Calculated properties

crystal  space group  functional  remark  result
Cu3PSe3S  Cm, monoclinic  r2SCAN + SOC  The undoped crystal's own electrons and holes change the coefficient by 10 μV/K or more up to 10¹⁹ per cm³ at 600 K and up to 10²⁰ at 900 K, and the second set's often at heavier doping and lower temperature too. Those values, of which some even have their sign reversed, hang on the gap, and on giving electrons and holes the same relaxation time. r2SCAN usually makes a gap too narrow. HSE06 gives these bands a gap of 1.10 eV  Seebeck coefficient S of the undoped material at 300 K -88 μV K⁻¹; Seebeck coefficient S of the undoped material at 600 K -44 μV K⁻¹; Seebeck coefficient S of the undoped material at 900 K -22 μV K⁻¹
HgZnS2  Pmn2_1, orthorhombic  r2SCAN + SOC  The undoped crystal's own electrons and holes change the coefficient by 10 μV/K or more up to 10¹⁸ per cm³ at 900 K, and the second set's often at heavier doping and lower temperature too. Those values hang on the gap, and on giving electrons and holes the same relaxation time. r2SCAN usually makes a gap too narrow. HSE06 gives these bands a gap of 1.48 eV  Seebeck coefficient S of the undoped material at 600 K -495 μV K⁻¹; Seebeck coefficient S of the undoped material at 900 K -328 μV K⁻¹